Simulation summary

| Compound | Space group | Theory | Remark | Result |
|---|---|---|---|---|
| tetragonal Ba2Zn4GaSi3 | P-4m2, tetragonal | r2SCAN meta-GGA | - | volume 20.8 Å³ per atom |
| Li2HPO3·H2O | P21/c | r2SCAN+rVV10 | - | volume 9.3 Å³ per atom |
| monoclinic FeAsTe | P2_1, monoclinic | r2SCAN meta-GGA | - | ΔH_f -0.04 eV/atom |
| monoclinic Fe3NiPt2 | C2/m, monoclinic | r2SCAN meta-GGA | - | ΔH_f -0.20 eV/atom |
| trigonal K2MgRuH6 | P-3m1, trigonal | r2SCAN shifted to the HSE06 gap | - | n_∞ 1.77; electronic part of the relative permittivity (ε_el) 3.12; refractive index at 589 nm 1.81; Δn (long-wavelength limit) 0.132; Δn at 589 nm 0.154; Abbe number V_d 25 |
| tetragonal TiRh5Al4 | P4/mmm, tetragonal | r2SCAN meta-GGA | - | modulus of rigidity 103 GPa; Young modulus 267 GPa; Poisson coefficient 0.29; mass per unit volume 8.22 g cm⁻³; hydrostatic bulk modulus 213 GPa; A_U 0.20 |
| ZnFeSiO4 | Cmcm | r2SCAN+U | - | elastic stiffness C11 205 GPa; elastic stiffness C12 98.2 GPa; elastic stiffness C13 78.1 GPa; elastic stiffness C22 290 GPa; elastic stiffness C23 158 GPa; elastic stiffness C33 317 GPa |
| monoclinic AgIrBr4 | C2/m, monoclinic | r2SCAN+rVV10 | - | V_zz at the Ag nucleus 7.29 ×10²¹ V/m²; (V_xx − V_yy)/V_zz at the Ag site 0.51 |
| hexagonal CsYbS2 | P6_3/mmc, hexagonal | r2SCAN+rVV10 | - | mean atoms-in-molecules (AIM) basin volume for Cs 34.5 Å^3; mean atoms-in-molecules (AIM) basin volume for Yb 14.7 Å^3; mean atoms-in-molecules (AIM) basin volume for S 31.2 Å^3 |
| orthorhombic Nb14InSn | Cmmm, orthorhombic | r2SCAN meta-GGA | - | spectral extent of optical hyperbolicity 0.00 eV; absorptive part ε_2 of the interband dielectric function averaged from 800 to 2500 nm 51 |
| tetragonal Zr2NbPt | P4/mmm, tetragonal | r2SCAN meta-GGA | - | Zr–Nb nearest-neighbor distance 2.91 Å; Zr–Pt nearest-neighbor distance 2.91 Å |
| In2GaPuI6 | R3 | r2SCAN+rVV10 | - | volume 43.1 Å³ per atom |
| monoclinic Mn3O4F2 | Cm, monoclinic | r2SCAN+U shifted to the HSE06 gap | - | RI at 589 nm (close to the ab-plane normal) 2.57; index of refraction for b-polarized light (589 nm) 2.60; index of refraction at 3° to the a-axis for a wavelength of 589 nm 2.88 |
| tetragonal LaY4Cu5 | P4/mmm, tetragonal | r2SCAN meta-GGA | - | ΔH_f -0.20 eV/atom |
| Zr6NbRh2 | C2/m | r2SCAN meta-GGA | - | bare conduction-electron plasma energy E_p 2.93 eV; smallest principal Drude plasma energy ħω_p 2.70 eV; lowest volume plasmon energy E_p 17.17 eV; −Re(ε)/Im(ε) at a wavelength of 633 nm 0.18; total solar absorptance of an opaque surface 37 %; visible light transmittance of a 10 nm film 20 % |
| tetragonal DyBi2O4Cl | P4/mmm, tetragonal | r2SCAN meta-GGA | 4f levels left out | pressure coefficient of the band gap dE_g/dP -20.2 meV/GPa; calculated slope of E_g versus the natural logarithm of volume 1.42 eV; calculated direct-gap volume deformation potential a_V 2.24 eV; hydrostatic bulk modulus 70.2 GPa |